HSE06 (relaxed in HSE06) run on F on O's site in amorphous InGaZnO4, at an O site originally bonded to Ga at 2.02 Å, In at 2.11 Å, In at 2.16 Å, In at 2.29 Å (remark: a learned potential made the glass; not checked against measurements; one site in one model) finished: charge-state transition level (-/+) under the CBM = -1.40 eV
r2SCAN meta-GGA run on N-doped amorphous In-Zn-O (one N_O, In:Zn = 1:2), at an O position whose bonds measured 1.95 and 1.98 Å to Zn and 2.17 and 2.28 Å to In before the defect was created (remark: a learned potential made the glass; not checked against measurements, and a related check on crystals missed; the RPA puts such levels lower in energy; one site in one model; in a larger cell the conduction band may take its electrons) finished: charge-state transition level (-/+) under the CBM = 0.21 eV
HSE06 hybrid DFT run on oxygen interstitial defect in amorphous In-Ga-Zn oxide of metal composition In:Ga:Zn = 1:1:2, at a site where it rests at charge 0 as a peroxide ion, with O bonded to In at 2.17 Å, Zn at 2.25 Å, In at 2.31 Å, and O bonded to Zn at 1.95 Å, In at 2.12 Å (remark: a learned potential made the glass; not checked against measurements, and a related check on crystals missed; the RPA puts such levels lower in energy; one site in one model) finished: charge-state transition level (2-/0) under the CBM = 1.20 eV
HSE06 (relaxed in HSE06) run on N-doped amorphous In-Ga-O (one N_O, In:Ga = 1:1), O site originally coordinated by Ga (1.81 Å) and two In (2.05 and 2.21 Å) (remark: a learned potential made the glass; not checked against measurements, and a related check on crystals missed; one site in one model) finished: donor ionization energy (0/+) = 0.74 eV, charge-state transition level (-/0) under the CBM = 0.93 eV, charge-state transition level (-/+) referenced to the VBM = 1.81 eV, charge-state transition level (0/+) referenced to the VBM = 1.91 eV, acceptor ionization energy (-/0) = 1.72 eV
r2SCAN meta-GGA run on N-doped amorphous In-Zn-O (one N_O, In:Zn = 1:1), O site, pre-defect nearest-neighbor distances 1.93 Å (Zn), 1.95 Å (Zn), 2.05 Å (In), 2.18 Å (Zn) (remark: a learned potential made the glass; not checked against measurements, and a related check on crystals missed; a single hole may be bound too weakly; one site in one model; in a larger cell the conduction band may take its electrons) finished: charge-state transition level (-/0) under the CBM = 0.12 eV, acceptor ionization energy (-/0) = 0.77 eV
HISS run on hydrogen interstitial defect in amorphous In-Ga-Zn oxide of metal composition In:Ga:Zn = 2:1:1, sample #2, 171 atoms (remark: a learned potential made the glass; not checked against measurements) finished: position of the (+1/-1) defect level below the bottom of the conduction band (energetically most favourable site for each charge, hydride centres only at -1) = -0.56 eV, defect level +1/-1 below EC (positive = below the CBM), with each charge state at its minimum-energy site = -0.08 eV
DD-PBE0 run on oxygen interstitial defect in amorphous In-Ga-Zn oxide of metal composition In:Ga:Zn = 1:3:6, at a site where it rests at charge 0 as a peroxide ion, with O bonded to Ga at 1.92 Å, Zn at 2.13 Å, Zn at 2.19 Å, and O bonded to Zn at 2.08 Å, Ga at 2.08 Å (remark: a learned potential made the glass; not checked against measurements, and a related check on crystals missed; a single hole may be bound too weakly; one site in one model; includes a lasting rearrangement of the glass; a lower form of another sort isn't counted) finished: charge-state transition level (2-/-) under the CBM = 2.26 eV, charge-state transition level (2-/-) referenced to the VBM = 1.39 eV